Formula, Case, Theory, Remark, Surface energy [J/m²]
6H-ZnS, "(10-10) surface plane, 11.1-Å-thick slab", r2SCAN+D3(BJ)-ATM, doubtful: it includes the strain energy of another functional's geometry, 0.99